Simulation summary

Crystal & System & Functional & Remark & Result \\
\hline
acac dissociation from adsorbed Al(acac)Cl2 to AlCl2* + acac* on Al-terminated NiAl(100) & acac: acetylacetonate & r2SCAN+rVV10//rev-vdW-DF2 & this method puts whole depositions too far uphill; an adsorbate has partly split & reaction energy at infinite separation of the adsorbed species 0.70 eV \\
a-GeSe$_{2}$ & reaction Se-Se + H2 → Se-H + H-Se of one molecule with one Se-Se bond, bond length 2.34 Å at one typical site, Se under attack bonded to 1 Se and 1 Ge, leaving Se to 1 Se and 1 Ge, inclined 102° to the bond & rev-vdW-DF2 on r2SCAN+rVV10 geometries & the same calculation in r2SCAN+rVV10 missed its lab check on reaction energies; a learned potential made the glass & reaction energy relative to the gas-phase molecule and the pristine glass (negative = exothermic) 0.34 eV \\
the reaction CF3C(O)2CHC(CF3)O* → hfac* + O* on Ir(100) & hfac: hexafluoroacetylacetonate & optB88-vdW//rev-vdW-DF2 & not checked against measurements & reaction energy at infinite separation of the adsorbed species -0.61 eV \\
CH$_{2}$CCHCHCHCHCC* → CCHCHCHCHCC* + CH$_{2}$* on the Al/Cu-terminated θ-CuAl$_{2}$(101) surface & - & rev-vdW-DF2 & not checked against measurements & reaction energy at infinite separation of the adsorbed species 0.67 eV \\
decomposition of CH$_{3}$CH(CH$_{3}$)NCCH$_{2}$* into CH$_{3}$C(CH$_{3}$)NCCH$_{2}$* and H* over Ni/Si-terminated NiSi(010) (lattice constants ordered b < a < c) & - & r2SCAN+rVV10//rev-vdW-DF2 & not checked against measurements & reaction energy at infinite separation of the adsorbed species -0.01 eV \\
HI* + * → H* + I* on Al-terminated Ni$_{2}$Al$_{3}$(10-11), with * a surface site & - & rev-vdW-DF2 & not checked against measurements & reaction energy at infinite separation of the adsorbed species -2.22 eV \\
reaction Mo(OH)Cl$_{4}$* → MoCl$_{4}$* + OH* on Mo/Si-terminated tetragonal MoSi$_{2}$(110) & - & r2SCAN+rVV10//rev-vdW-DF2 & this method puts whole depositions too far uphill & reaction energy at infinite separation of the adsorbed species -0.44 eV \\
BPSG dielectric containing three boron and two phosphorus atoms per 14 silicon atoms (represented by Si$_{28}$B$_{6}$P$_{4}$O$_{75}$) & reaction B-O + H2S → B-SH + H-O of one molecule with one B-O bond, one site chosen for a low-lying TS, bond length 1.37 Å, attacked B neighbors: 3 O, leaving O neighbors: 1 B + 1 Si, B–O–Si angle: 118° & r2SCAN on r2SCAN+rVV10 geometries & the same calculation in r2SCAN+rVV10 missed its lab check on reaction energies; the glass is a bond-switching model; the attacked bond doesn't fully break & reaction energy relative to the gas-phase molecule and the pristine glass (negative = exothermic) 1.06 eV \\
the reaction Cu(vtms)* → Cu* + vtms* on Cu(111) & vtms: vinyltrimethylsilane, SiC5H12 & optB88-vdW//rev-vdW-DF2 & this method puts whole depositions too far uphill & reaction energy at infinite separation of the adsorbed species 0.73 eV \\
reaction MoO(acac)2* → Mo(acac)2* + O* on Mo(111) & acac: acetylacetonate & rev-vdW-DF2 & this method puts whole depositions too far uphill & reaction energy at infinite separation of the adsorbed species -0.01 eV \\
otherwise H-covered Si(001)-2×1 with rebonded SB steps & reaction Cl* + H* → HCl(g) (recombinative desorption) at two neighbouring rebonded atoms at a step's foot (Si-Cl and Si-H), 4.73 nm² cell & rev-vdW-DF2//r2SCAN+rVV10 & not checked against measurements & net reaction energy to the desorbed, separated products 3.11 eV \\
otherwise clean Ge(001)-2×1 & reaction SbH* → Sb* + H* (decomposition of an adsorbed fragment; the group's H moves to a surface Ge atom that is two bonds from its site) bridging the two atoms of one dimer (Ge and Ge), 2.56 nm² cell & rev-vdW-DF2//r2SCAN+rVV10 & not checked against measurements & reaction energy 0.12 eV \\